Simulation summary

Formula	Space group	Case	Method	Remark	Result
YTi2Al4 intermetallic	No. 139	-	WC	-	density of states N(E) averaged over approximately E_F ± 0.2 eV 1.023 states/eV per atom
HfNbSe2Te2	No. 12	-	vdW-DF-cx	-	density of states N(E) averaged over approximately E_F ± 0.2 eV 0.503 states/eV per atom
Ca2Au2AsSb	No. 156	+3% biaxial strain in the (0001) plane, other dimensions held	DFT-HSE06	-	density of states N(E) averaged over approximately E_F ± 0.2 eV 0.044 states/eV per atom
BaPdBi2 intermetallic	No. 63	-	DFT-r2SCAN	-	density of states N(E) averaged over approximately E_F ± 0.2 eV 0.331 states/eV per atom
η2-AlCu	No. 12	+2.25% biaxial strain in the (001) plane	BLYP	-	density of states N(E) averaged over approximately E_F ± 0.2 eV 0.227 states/eV per atom; average in-plane normal stress (+ tensile, − compressive) 4.042 GPa
AlNi intermetallic	No. 12	-3% biaxial strain in the (001) plane	DFT (LDA)	-	density of states N(E) averaged over approximately E_F ± 0.2 eV 0.373 states/eV per atom
PtSe2 (platinum diselenide)	No. 58	-	WC	-	density of states N(E) averaged over approximately E_F ± 0.2 eV 0.528 states/eV per atom
CdZr3O	Cmcm	-	AM05	-	density of states N(E) averaged over approximately E_F ± 0.2 eV 0.683 states/eV per atom
Au2Ag3	P2/m	-	MS-PBEl	doubtful: the k-mesh, or the interpolation on it, may be too coarse	density of states N(E) averaged over approximately E_F ± 0.2 eV 0.247 states/eV per atom
Cu3Au-type Ni3In	-	+1.5% shear strain between [001] and [110]	DFT (LDA)	-	density of states N(E) averaged over approximately E_F ± 0.2 eV 1.399 states/eV per atom; average electron speed at the Fermi level 1.967 10⁵ m/s; largest local spin magnetic moment μ_spin 0.000 Bohr magnetons; spin polarization P close to the Fermi level -29.74 %; strain energy per atom 0.958 meV atom⁻¹; shear stress 1.660 GPa
gadolinium scandium zinc nitride GdSc2ZnN	No. 123	at 5 GPa	LDA+U	-	density of states N(E) averaged over approximately E_F ± 0.2 eV 0.749 states/eV per atom; spin polarization P close to the Fermi level -18.59 %; largest local spin magnetic moment μ_spin 6.958 Bohr magnetons
Re2O2BrCl3	C2	-	rev-vdW-DF2	-	density of states N(E) averaged over approximately E_F ± 0.2 eV 0.627 states/eV per atom
ordered Mg0.25Cd0.75Se	No. 12	+1% uniaxial strain along [100]	DFT-PBEsol	-	density of states N(E) averaged over approximately E_F ± 0.2 eV 0.144 states/eV per atom; strain energy per atom 0.491 meV atom⁻¹; applied uniaxial stress (σ > 0 for tension) 0.812 GPa
uranium iron phosphide UFe2P2	No. 129	+1.5% biaxial strain in the (001) plane	optB86b-vdW	-	density of states N(E) averaged over approximately E_F ± 0.2 eV 1.057 states/eV per atom; spin polarization P close to the Fermi level 45.77 %; largest local spin magnetic moment μ_spin 0.443 Bohr magnetons
IrN (iridium mononitride)	No. 216	-	WC	-	density of states N(E) averaged over approximately E_F ± 0.2 eV 0.615 states/eV per atom; average electron speed at the Fermi level 5.636 10⁵ m/s
Sr4Ag3Ga	Pmm2	on the lattice of Sr4Zn3Ga	rVV10	-	density of states N(E) averaged over approximately E_F ± 0.2 eV 0.741 states/eV per atom